[DFT-PBE] B2 iron monoaluminide(110), 6.1 Å slab: surface energy γ = 2.1 J/m^2
[DFT-PBEsol] MgZnF4 [P-421m], (100) surface, 9.5 Å film: surface energy γ = 0.8 J/m^2
[MACE-MPA-0 (machine-learned potential)] HfTiO₄ (hafnium titanate) [P2/c], (001) facet, 7.6 Å slab: surface energy γ = 1.1 J/m^2
[DFT-PBE] SnPb₂SiCGe₃(010) [Amm2], 16.6 Å slab (remark: doubtful: it includes the strain energy of another functional's geometry): surface energy γ = 0.7 J/m^2
[MACE-MPA-0 (machine-learned potential)] cristobalite-type germanium oxide(001) [P4₁2₁2], 7.3 Å slab: surface energy γ = 1.3 J/m^2
[DFT-PBE] ZrMoN₂(112̄0) [P6̄m2], 4.5 Å slab (remark: doubtful: it includes the strain energy of another functional's geometry): surface energy γ = 1.6 J/m^2
[DFT (LDA)] TiVS₂(010) [Pmc2₁], 5.8 Å slab (remark: doubtful: it includes the strain energy of another functional's geometry): surface energy γ = 2.2 J/m^2
[DFT-PBE] SrCu₂Sb₂(100) [P4/nmm], 6.8 Å slab (remark: doubtful: it includes the strain energy of another functional's geometry): surface energy γ = 0.6 J/m^2
[DFT-PBE] Li₂NbBiO₆(112̄0) [R3̄], 7.9 Å slab: surface energy γ = 0.9 J/m^2
[MACE-MPA-0+D3(BJ) (machine-learned potential)] ScInO₃(0001) [R3̄], 9.6 Å slab: surface energy γ = 1.7 J/m^2
[PET-OMat-S (machine-learned potential)] dhcp cobalt(0001), 4.0 Å slab: surface energy γ = 2.1 J/m^2; vs expt.: Co (Fm-3m): mean surface energy 2.282 J/m² (high temperature, near melting point)
[DFT-PBE] Au₃Cu(111) [Pm3̄m], 9.2 Å slab (remark: doubtful: it includes the strain energy of another functional's geometry): surface energy γ = 0.8 J/m^2